DFT results

Calculations on the surface reaction MoOF3_ads → MoOF2_ads + F_ads on single-crystal Mo(111) with RPBE//rev-vdW-DF2 (remark: no saddle was found on the path; the top lies below the separated reactants or products) yield a peak energy of the proposed reaction pathway with respect to the adsorbed reactant of -0.02 eV.

With rev-vdW-DF2, we obtain for one Cu atom on free-standing monolayer 1H-NbS2 with one S vacancy in the upper face (remark: the same calculation in r2SCAN+rVV10 missed its lab check) an adsorption energy at the most stable site, relative to the isolated atom (positive = bound) of 2.98 eV, a saddle-point energy for permeation relative to the free atom of -0.74 eV, a relative energy of the deepest site (zero: Cu atom in its bulk) of 0.62 eV, an energy change on moving one Cu atom from the bulk to the transition state for crossing the sheet of 2.86 eV, an energy at the most stable site relative to an adatom on the pristine sheet of 0.32 eV and a transition-state energy for passing through the sheet, relative to an adatom on the pristine sheet of 2.56 eV.

With ωB97M-V/C-PCM//B3LYP-D4, we obtain for HCl-mediated Ge–O cleavage of Ge(OH)2F-OSiH3 in water (cluster model for the oxide of SiGe) (3 further explicit waters, etchant at 1 mol/L, its parts already together, associative path) (remark: this method missed its lab check) a ΔG(separated reactants → reactant complex) at 25 °C of 24.7 kJ mol⁻¹, a Gibbs free energy of the first transition state (Ge-Cl bond formation) relative to the separated reactants at 25 °C of 21.6 kJ mol⁻¹, a free-energy difference at 25 °C (first intermediate, an adduct, minus separated reactants) of 6.1 kJ mol⁻¹, a free energy of intermediate 2 (an adduct) with respect to the isolated reactants at 25 °C of 11.9 kJ mol⁻¹, a ΔG(separated reactants → Ge-O cleavage TS3) at 25 °C of 23.4 kJ mol⁻¹ and a product-complex free energy at 25 °C, referenced to the free reactants of 16.3 kJ mol⁻¹.

With r2SCAN+rVV10, we obtain for a full inhibitor layer of acetic acid (bound by AcOH → C2H3O2* + ½ H2) on bare TiN(100) (1.78 nm² cell, 5.6 molecules per nm²) a maximum opening diameter after the weakest-bound molecule is lost of 4.1 Å, an A_vdW/A_surface, with A_vdW the area covered by the molecules' van der Waals spheres of 0.87, a diameter of the largest gap in the layer of 1.7 Å and a mean top-atom height of the adsorbed molecules above the surface of 4.5 Å.

Calculations on wurtzite Al0.67Sc0.33N doped with 16.7% Ga on the cation sites ((0001) film at +3% biaxial strain, one quasi-random Al24Sc16Ga8N48 cell, single domain) with r2SCAN+rVV10 (remark: this method missed its lab check) yield a d33,f along the film normal of 21.65 pm/V.

Calculations on the gas-phase ion-pair formation e⁻ + SiF2(NEt2) → SiF(NEt2)⁺ + F⁻ + e⁻ with B2GP-PLYP-D3(BJ)//ωB97X-D3(BJ) (remark: not checked against measurements) yield a minimum energy thermochemically required for the reaction at 0 K of 9.70 eV.

Calculations on C on O's site next to C on O's site in monoclinic HfO2 [P21/c] (charge +1, at a 3-fold site of O, C1 symmetry) with RPBE at r2SCAN's lattice yield a d(C–C) at the defect of 1.309 Å.

With r2SCAN+rVV10 on rescaled rev-vdW-DF2 geometries, we obtain for one Mo atom replacing one Al atom 1.1 Å under the Al-terminated (110) face of Al3Ta (remark: the same calculation in rev-vdW-DF2 missed its lab check on pure metals) a Mo-for-Al substitution energy vs. solid molybdenum and aluminum of 1.16 eV and an energy change on moving the impurity to this site from an equivalent site 4.0 Å below the surface of -0.38 eV.

Calculations on the N vacancy complexed with a substitutional F impurity at the O site in sinoite (disilicon dinitride oxide) (charge +1, spin 1/2, about C1 symmetry, nucleus: Si with 2 N at 1.72 to 1.73 Å, 2.65 Å from the atom with the most spin) with HSE06 (remark: this charge is never the stable one; the isotropic part lacks core polarization) yield an eigenvalue of A(²⁹Si) closest to zero of 65.0 MHz, a middle principal silicon-29 HFC value by magnitude of 125 MHz and a largest-magnitude principal component of A(²⁹Si) of 133 MHz.

Calculations on the exit-channel complex of the protolysis MoF6(g) + H2O2(g) → Mo(OOH)F5(g) + HF(g) (singlet) with ωB97X-D3(BJ) yield a H–F separation for the bond created by the reaction of 0.95 Å and a Mayer bond order of the H–F bond formed in the reaction of 0.91.

Calculations on pseudomorphic Ru on clean TiN(100) (3 monolayers) with r2SCAN+rVV10 yield a WF of 4.37 eV, a nearest-neighbor distance from the first layer to substrate N of 2.00 Å, a Bader charge per atom in the first layer of -0.17 e, an unsigned Hirshfeld spin moment per atom in the outermost layer of 1.27 μB and a d-band center of the top layer relative to the Fermi level of -1.37 eV.

With HSE06, we obtain for an interstitial W atom in scandium aluminum nitride ScAl7N8 [Cm] (an ordered alloy) (remark: a lower state may be missing; spin-orbit coupling matters here, and is left out; less sure for a partly filled d or f shell; the host's gap may be too narrow; this method missed its lab check) a (+5/+4) transition level above the valence band of 0.86 eV, a (+5/+4) transition level below the conduction band of 4.52 eV, a (+4/+3) transition level above the valence band of 1.51 eV, a (+4/+3) transition level below the conduction band of 3.86 eV, a (+3/+2) triple donor level above the valence band of 2.24 eV and a (+3/+2) triple donor level below the conduction band of 3.13 eV.